Pt4Ag6F [P2/m] by GGA-PBEsol => volume 15.9 Å³/atom
cubic Ba3Ti2Ta2O12 [Pn-3m] by HSE06 => theoretical band gap 3.39 eV
rhombohedral ZnGaPS [R3m], Cu substituting for Zn (Cu_Zn) by the study of a defect (r2SCAN, against HSE06's band edges, with one trapped carrier's self-interaction removed) => defect's formation energy in mid-gap, under the growth that favours it -0.11 eV
corundum-type Mg4Ta2O9 [P-3c1], ion: Cu, by: interstitial, directions: 1 by HSE06 (on a learned potential's structures, which DFT didn't relax again where its forces were small, with any size correction from that potential's own relaxations, and in HSE06's lattice) => migration barrier for interstitial Cu along the easiest path, by HSE06 1.75 eV
cubic Pa4Ge3 [I-43d] by GGA-PBEsol => energy of formation -0.38 eV/atom
trigonal RuRh2 [P-3m1] by GGA-PBEsol => volume 13.5 Å³/atom
tetragonal Zr2Nb3AlGeSi2 [P4_1], (110) face by r²SCAN (remark: on (110), C next to Nb and Zr, H to Al, Nb and Zr) => energy of CH4's fragments side by side in r2SCAN -1.16 eV
trigonal CsTi12Mo6N21 [P-31m] by r²SCAN => theoretical band gap 0.00 eV
orthorhombic ThNbC2 [Pnma] by r²SCAN => density 9.60 g/cm³, energy above competing phases -4 meV/atom, cohesive energy 7.44 eV/atom, states at Fermi level 0.32 per eV per atom
monoclinic Cs2NaYBr6 [P2_1/c] by HSE06 => theoretical band gap 5.51 eV
Sr2MnTiO6 [Fm-3m] by r2SCAN+rVV10 => magnetisation 0.00 T
orthorhombic Cr2Mo3O12 [Pbcn], (100) surface by r²SCAN => surface energy 0.48 J/m2
hexagonal ordered Ta0.5Nb0.5C [P6_3/mmc], (10-12) face by r²SCAN => surface energy 2.60 J/m2
triclinic GaAlGe5O13 [P-1] by G0W0 with the Bethe-Salpeter equation (from r2SCAN) => theoretical optical gap by G0W0 and the Bethe-Salpeter equation 4.73 eV, energy of the lowest direct exciton by G0W0 and the Bethe-Salpeter equation 4.76 eV, theoretical binding energy of the exciton that the optical gap counts 0.28 eV
monoclinic iron(III) tantalate [P2/c] by r2SCAN+U => theoretical least direct gap 2.66 eV
Zn4B6O13 [I-43m], ion: Cu, by: interstitial, directions: 1 by r2SCAN (on a learned potential's structures, which DFT didn't relax again where its forces were small, with any size correction from that potential's own relaxations) => migration barrier for interstitial Cu along the easiest path 1.70 eV
tetragonal TaNi12CuZn2 [I4/mmm] by r²SCAN => density 10.03 g/cm³, energy above competing phases 27 meV/atom, cohesive energy 4.55 eV/atom, states at Fermi level 0.64 per eV per atom
triclinic CsNbWO5F2 [P1] by r2SCAN+rVV10 => density 5.43 g/cm³, energy above competing phases 18 meV/atom, cohesive energy 6.03 eV/atom
InGaAs2 [I-42d], temperature: 300 by r2SCAN+rVV10 => lattice thermal conductivity in its best direction at 300 K by the Boltzmann equation in r2SCAN 17.23 W/(m K), mean lattice thermal conductivity with one isotope of each element at 300 K by the Boltzmann equation in r2SCAN 16.69 W/(m K), share of the heat-carrying phonons' scattering that is by four-phonon collisions at 300 K by the Boltzmann equation in r2SCAN 10.0 %, free path beyond which half of the heat is carried at 300 K by the Boltzmann equation in r2SCAN 280.4 nm, lattice thermal conductivity along a at 300 K by the Boltzmann equation in r2SCAN 17.23 W/(m K), lattice thermal conductivity along b at 300 K by the Boltzmann equation in r2SCAN 17.23 W/(m K); vs experiment: In0.5Ga0.5As (alloy, F-43m): thermal conductivity = 0.05 W/(cm K) (polycrystal, lattice part, minimum of the alloy series)
orthorhombic Zr5TaSb3 [Immm] by r²SCAN => net moment 0.00 μB/atom
BaSr2Be2O3Te2 [R32] by HSE06 => volume 23.7 Å³/atom
Zn5SeS4 [I-4] by r2SCAN+rVV10 => net moment 0.00 μB/atom
monoclinic Ba8Fe3GaS16 [Pm] by r2SCAN+rVV10 => energy of formation -1.65 eV/atom
orthorhombic tin sesquioxide [Iba2] by derived from HSE06, and from the study of doping limits (r2SCAN+rVV10, against HSE06's band edges) => span between the two doping limits 2.50 eV